Simulation summary

Q: What does GGA-PBE give for monoclinic Ga<sub>2</sub>ScN<sub>3</sub> [#8]?
A: The mean electronic relative permittivity is 6.416 and the long-wavelength refractive index (mean over directions) is 2.533.

Q: What does GGA-PBEsol give for Al2SbAs [P-4m2] (remark: doubtful)?
A: The mean electronic relative permittivity is 11.41.

Q: What does GGA-PBE give for tetragonal YScInN<sub>3</sub> [#107] (remark: doubtful)?
A: The mean electronic relative permittivity is 10.64 and the long-wavelength refractive index (mean over directions) is 3.262.

Q: What does GGA-PBE give for rhombohedral YGaO<sub>3</sub> [#167]?
A: The mean electronic relative permittivity is 4.635, the long-wavelength refractive index (mean over directions) is 2.153 and the birefringence (extraordinary less ordinary index) is -0.082.

Task: estimate the GGA-PBE result for cubic ordered Mg<sub>0.25</sub>Zn<sub>0.75</sub>Te [#215] (remark: doubtful).
Answer: mean electronic relative permittivity 8.059

Task: estimate the DFT-LDA result for cubic ordered LiBa<sub>0.5</sub>Ca<sub>0.5</sub>H<sub>3</sub> [#225].
Answer: mean electronic relative permittivity 5.626, long-wavelength refractive index (mean over directions) 2.372 and birefringence (extraordinary less ordinary index) 0.000

As measured, MgF2 (P42/mnm) has an electronic permittivity of 1.91 (rutile), a refractive index of 1.38 (approximate) and a size of the birefringence of 0.012 (single crystal, at 589.3 nm).
Task: estimate the r²SCAN result for rutile MgF2 [P42/mnm].
Answer: mean electronic relative permittivity 1.951, long-wavelength refractive index (mean over directions) 1.397 and birefringence (extraordinary less ordinary index) 0.013

Task: estimate the GGA-PBE result for trigonal Rb<sub>2</sub>PdC<sub>2</sub> [#164].
Answer: mean electronic relative permittivity 5.032 and long-wavelength refractive index (mean over directions) 2.243

Q: What does DFT-LDA give for Na4MgTe2BrCl [I4mm]?
A: The mean electronic relative permittivity is 4.859.

Q: What does GGA-PBEsol give for cubic CaMg<sub>3</sub>Se<sub>4</sub> [#221]?
A: The mean electronic relative permittivity is 6.671, the long-wavelength refractive index (mean over directions) is 2.583 and the birefringence (extraordinary less ordinary index) is 0.000.

Q: What does GGA-PBE give for cubic ordered BeSe<sub>0.75</sub>S<sub>0.25</sub> [#215]?
A: The mean electronic relative permittivity is 5.835, the long-wavelength refractive index (mean over directions) is 2.416 and the birefringence (extraordinary less ordinary index) is 0.000.

Task: estimate the GGA-PBEsol result for cubic ordered CuI<sub>0.25</sub>Cl<sub>0.75</sub> [#215] (remark: doubtful: differences from other cells or methods may come from unequal k-meshes, smearings or other settings).
Answer: mean electronic relative permittivity 6.295